Calculated properties

a-Si3N4 (NH2 areal density = 4.3 nm⁻², NH areal density = 4.3 nm⁻²), etch step (*N)2SiF2 + H2O(g) → (*N)SiF2(OH) + *NH (H2O breaking the Si-N back bond; once the site has reacted with 1 HF), Si site with initial bond lengths Si-F 1.59, 1.60 Å and Si-N 1.72, 1.73 Å, breaking the 1.72 Å bond, 1.16 nm² cell; RPBE//r²SCAN+rVV10 (remark: not checked against measurements; one patch of a glass that a learned potential made; one site of one small amorphous model; the surface is metastable, as it has a lower form); adsorption energy of the pre-reaction complex (negative if exothermic) -0.19 eV; E(product) − E(separated reactants) at the best site found -1.03 eV
bare Si(001)-2×1 surface, reaction PH2C(CH3)3(g) → PH2* + C(CH3)3* (dissociative adsorption; the two halves go to the two atoms of one dimer) at whichever two nearby dimer atoms give the lowest path (bare Si and bare Si), lateral cell area of 2.36 nm²; rev-vdW-DF2//r²SCAN+rVV10 (remark: not checked against measurements); precursor-state adsorption energy before reaction (negative = bound) -1.63 eV; ΔE_rxn from the separated reactants to the product -2.58 eV
Si0.5Ge0.5(100) surface with OH on the Si atom and H on the Ge atom of every dimer, on alternating sides of the dimer row, etch step (*Ge)(*GeH)(*Si)Si(OH) + HF(g) → (*GeH)(*Si)SiF(OH) + *GeH (HF breaking the Si-Ge back bond), attack on the 2.39 Å bond of Si, initial distances to O, Si, Ge and Ge of 1.66, 2.36, 2.39 and 2.47 Å respectively, 1.22 nm² slab cell; rev-vdW-DF2//r²SCAN+rVV10 (remark: not checked against measurements; one random arrangement of the alloy); adsorption energy of the pre-reaction complex (negative if exothermic) -0.67 eV; reaction energy ΔE_r (product relative to isolated reactants) -0.62 eV
hydroxylated α-cristobalite SiO2(101) (4.9 OH/nm², single silanols), etch step (*O)3Si(OH) + H3PO4(g) → (*O)2Si(OH)(OPO(OH)2) + *OH (H3PO4 breaking the Si-O back bond), 1.63 nm² slab model; HSE06-D3(BJ)//r²SCAN+rVV10 with a ωB97M-V cluster correction (remark: not checked against measurements); adsorption energy of the pre-reaction complex (negative if exothermic) -1.34 eV; reaction energy ΔE_r (product relative to isolated reactants) -0.13 eV
H-covered Ge(111), reaction Si3H8(g) + H* → Si2H5* + SiH4(g) (exchange with a surface group; the molecule's Si atom gives one of its own H atoms to the leaving group, and takes the surface's) at a surface Ge atom, 1.25 nm² cell; ωB97M-V//r²SCAN+rVV10 with a CCSD(T) cluster correction (remark: not checked against measurements); precursor-state adsorption energy before reaction (negative = bound) -0.40 eV; energy change on going from the separated reactants to the separated products -0.60 eV; reaction energy excluding product desorption (separated reactants to adsorbed products) -0.82 eV; energy needed to release the adsorbed product into the gas phase 0.22 eV